Formula	Space group	Case	Theory	Remark	Pair association energy (negative favors association) [eV]
Sc₄In₂Al₂ON₇	Cm	small pair separation	GGA-PBEsol	doubtful	0.392
YSc6InSiN7	P1	close pair	PET-OMat-S (machine-learned potential)	-	-3.879
WSi₅C₅N	P1	widely separated impurity pair	HSE	doubtful: it includes the strain energy of another functional's geometry	-0.129
Bi₃Sb₃O₃AsS₅	Cm	small pair separation	MACE-MPA-0+D3(BJ) (machine-learned potential)	doubtful: the cells may differ in a second way, such as a distortion that only some of them made, so their differences needn't come from the stated change	-0.054
Pd₁₁SiIn₄	C2	widely separated impurity pair	HSE12s	doubtful: it includes the strain energy of another functional's geometry	-0.192
Ti₁₇Sn	Cmme	widely separated impurity pair	LDA	doubtful: it includes the strain energy of another functional's geometry	0.104
Na7PbLi8S8	Cm	far pair	r2SCAN+rVV10	-	-0.117
In7SnAs5Sb	P1	far pair	LDA	doubtful: it includes the strain energy of another functional's geometry	-0.011
Pt₁₂HfIn₇	P6̄m2	small pair separation	CHGNet 0.3.0 (machine-learned potential)	-	0.130
ordered Zr₁.₇₅Ti₀.₂₅Co	Imma	widely separated impurity pair	HSE	doubtful: it includes the strain energy of another functional's geometry	0.043
Ta₄Co₇IrAl₄	Amm2	middle pair	PET-OMat-S (machine-learned potential)	-	-0.074
Mg₂Cd₄Zn₂PTe₇	R3m	middle pair	HSE	doubtful: it includes the strain energy of another functional's geometry	-0.124